According to HSEsol, V3Cu (Cmmm) (at 10 GPa) has an electronic density of states near the Fermi level (within about 0.2 eV) of 0.595 states/eV per atom and an average band velocity magnitude at EF of 4.642 10⁵ m/s.
At the SevenNet-0 (machine-learned potential) level, Ta₂SbAsO₁₀ (P4̄, no. 81) shows a S-wave velocity of the polycrystalline material of 2.759 km s⁻¹ and a Debye temperature from elastic constants of 381.2 K.
According to BEEF-vdW, AuO (P4₂/mmc, no. 131) has a lowest zone-centre optic mode frequency (negative when imaginary) of 98.46 cm-1.
At the DFT-PBEsol level, NaBO₂ (I4̄2d, no. 122) shows a C33 of 186.9 GPa, a C44 of 114.1 GPa, a Hill-averaged Poisson ratio of 0.245, a polycrystalline longitudinal sound velocity of 9.282 km s⁻¹, a S-wave velocity of the polycrystalline material of 5.392 km s⁻¹ and a Debye temperature from elastic constants of 873.2 K.
According to r²SCAN-L, In3GaP3Sb (R3m) has an average electron effective mass of 0.05 m0.
According to DFT-r2SCAN, TiAgSn (P6₃/mmc, no. 194) has a volume per atom of 19 Å³/atom.
According to DFT-r2SCAN, In₂Al₃AsSb₄ (R3m, no. 160) has a lowest zone-centre optic mode frequency (negative when imaginary) of 30.00 cm-1.
According to DFT-PBEsol, Ti₄NbCo (P4/mmm, no. 123) has a ΔEf of -0.1 eV/atom.
At the vdW-DF2 level, Cd3ZnSeTe3 (R3m) shows a volume per atom of 36 Å³/atom.
According to DFT-r2SCAN, Ni₃Au₂Bi (P6̄m2, no. 187) has a theoretical density of 12.86 g/cc, a nearest-neighbor distance averaged over all atoms of 2.568 Å, a lattice parameter a of 5.131 Å, a unit cell dimension c of 4.412 Å and an Au-site bond length averaged over the 6 nearest neighbours of 2.603 Å.
At the DFT-r2SCAN level, Ge₂SiC (Pmm2, no. 25) (+3% biaxial strain in (001), no Poisson relaxation) (remark: doubtful: the k-mesh, or the interpolation on it, may be too coarse) shows an E(ε) − E(0) of 21.65 meV/atom and a mean in-plane stress σ∥ (positive = tensile) of 6.789 GPa.
According to r²SCAN-L, TiAs (P63/mmc) (at 2.5 GPa) has an electronic density of states near the Fermi level (within about 0.2 eV) of 0.490 states/eV per atom.
According to DFT-HSE06, Pb2TiNbO6 (P4/mmm) (-1% biaxial strain in the (001) plane) has a volume per atom of 13 Å³/atom.
According to DFT-HSE06, MgScS2 (R-3m) has a lowest zone-centre optic mode frequency (negative when imaginary) of 204.0 cm-1.
According to DFT-PBEsol, AlIn₃AsBi₃ (Pmm2, no. 25) has a volume per atom of 34 Å³/atom.
According to DFT (LDA), SnGe₅ (Imm2, no. 44) (ε_biax = +3% in the (010) plane) (remark: without LO-TO splitting) has a top zone-centre optical mode of 270 cm-1.
At the DFT-HSE06 level, SrCu₂Al (R3̄m, no. 166) (remark: without LO-TO splitting) shows a top zone-centre optical mode of 302 cm-1.
At the DFT-r2SCAN level, SrAg₂S₂ (I4/mmm, no. 139) shows a compression modulus of 65 GPa.
According to DFT-PBEsol, Cu3Ir4Sn2 (P-3m1) has a ΔEf of 0.1 eV/atom.
At the DFT-PBEsol level, InSc₃O₆ (R3̄, no. 148) (remark: doubtful) shows a hole effective mass (harmonic mean over directions) of 1.532 m0.
According to PET-OMat-S (machine-learned potential), Mg₃ZnCd (Imm2, no. 44) (under 2 GPa) has a volume per atom of 20 Å³/atom.
At the DFT-PBEsol level, NaZrPO₅ (C2/c, no. 15) shows a calculated smallest valence-to-conduction band gap at the same k-point of 4.115 eV.
At the vdW-DF-cx level, TiZrB₂ (Amm2, no. 38) shows an electronic density of states near the Fermi level (within about 0.2 eV) of 0.703 states/eV per atom and an average band velocity magnitude at EF of 3.138 10⁵ m/s.
According to SevenNet-0 (machine-learned potential), Co3PtN (Pm-3m) (+2% biaxial strain in the (001) plane, other dimensions held) has an E(ε) − E(0) of 12.15 meV/atom and a mean in-plane stress σ∥ (positive = tensile) of 8.548 GPa.